First-principles data

Nb3MoCN2 (100) in Immm, orthorhombic, 6.5 Å thick layer by HSE06 hybrid DFT → work function 3.3 eV
YB6 in Pm-3m, cubic, bromine substituting for boron, substituted fraction x = 1/24 by SevenNet-0 (machine-learned potential) → energy of substitution 3.0 eV
LaYMn4Si4 in P4/mmm, neutral Mn-on-Si antisite (5-fold site), 30-atom cell, from the pure elements by r2SCAN+rVV10 (remark: doubtful: it includes the strain energy of another functional's geometry) → defect formation enthalpy ΔHf 3.1 eV
InAl2B3N6 in Cm, neutral B interstitial, 36-atom cell, from the pure elements by SCAN (remark: doubtful: it includes the strain energy of another functional's geometry) → defect formation enthalpy ΔHf 2.2 eV
AgInZrTe3 (010) in P21/m, monoclinic, 4.1 Å thick layer by HISS (remark: doubtful: it includes the strain energy of another functional's geometry) → surface energy γ 0.2 J/m2
K2CdAsH in P21/m by r2SCAN meta-GGA → a 7.322 Å, unit-cell parameter b 4.544 Å, lattice constant c 8.055 Å
Cu3Sn (10-10) in P63/mmc, hexagonal, 14.3 Å thick layer by HSE06 hybrid DFT → DOS within ~0.2 eV of EF 0.278 states/eV per atom
Tl4InI5 (010) in Immm, orthorhombic, 3.4 Å thick layer by r2SCAN+rVV10 → ionization potential 5.2 eV
Ga5PSb4 in I-4, tetragonal, silicon substituting for gallium (next to 4 Sb), substituted fraction x = 1/20 by r2SCAN+D3(BJ) (remark: doubtful) → energy of substitution 1.4 eV
Sr2ScPt4Zn3 in P-4m2, tetragonal, neutral scandium vacancy, cell size N_atoms = 40 by r2SCAN+SOC → DOS within ~0.4 eV of EF 0.359 states/eV per atom
La3CoBi in R-3m, rhombohedral, ruthenium substituting for cobalt, substituted fraction x = 1/7 by HSE06 hybrid DFT → DOS within ~0.4 eV of EF 0.702 states/eV per atom
SnTe2 (10-11) in P-3m1, trigonal, 9.3 Å thick layer by rev-vdW-DF2 → DOS within ~0.2 eV of EF 0.781 states/eV per atom
InGa2Te3 in C2/m, monoclinic, sheet, number of layers: 2 by r2SCAN+D3(BJ) → cleavage energy 0.3 J/m2
La3Rh2CuIn3 in P31m, trigonal, neutral copper-on-indium antisite, 27 atoms per supercell, pure elements as reference by N12 (remark: doubtful: it includes the strain energy of another functional's geometry) → defect formation enthalpy ΔHf 1.2 eV
Cu6MoO8 in Pm-3, neutral He interstitial, 30-atom cell by DFT (PBEsol) → DOS within ~0.4 eV of EF 0.539 states/eV per atom, spin polarization P close to the Fermi level 23.18 %, net spin magnetic moment per cell 3.565 μ_B, largest on-site spin moment 1.164 μ_B
Sr2SiO4 in Fddd, Ga substituting for Si, 1 in 6 by HSE06 hybrid DFT → energy of substitution 6.7 eV
Nb5Ru6Pt in Immm, orthorhombic by r2SCAN meta-GGA → volume per atom 16 Å^3/atom
Nb2PtNi in P4/mmm, tetragonal, palladium substituting for nickel, substituted fraction x = 1/8 by DFT-LDA (remark: doubtful: it includes the strain energy of another functional's geometry) → energy of substitution -0.3 eV
LiF2H in R-3m, rhombohedral by TM (remark: doubtful: it includes the strain energy of another functional's geometry) → ΔHf -2.3 eV/atom [experiment: formation enthalpy = -938.05 kJ/mol]
G-phase Ti6Co7Al16, copper substituting for cobalt (site 1 of 2), substituted fraction x = 1/7 by DFT (PBEsol) → a 11.70 Å, mean dopant-site bond length (CN = 8) 2.459 Å, volume change per atom 1.081 %
CsRb2Au3SbAs in R3m by r2SCAN meta-GGA → transverse wave speed cT in a polycrystalline solid 1.125 km s⁻¹, elastic-constant Debye temperature TD 116.7 K
Mn2Ru4SbAs in P4/mmm, tetragonal by MACE-MPA-0 (machine-learned potential) → volume per atom 14 Å^3/atom
Mn3AlB4 in Pmmm, orthorhombic, gallium substituting for boron (8-fold site), substituted fraction x = 1/16 by DFT (PBEsol) → a 2.812 Å, unit-cell parameter b 2.992 Å, lattice constant c 8.172 Å, mean dopant-site bond length (CN = 2) 1.969 Å, volume change per atom 4.152 %
In2GaTe3 in P-3m1, trigonal by DFT-LDA (remark: doubtful) → DOS within ~0.4 eV of EF 0.447 states/eV per atom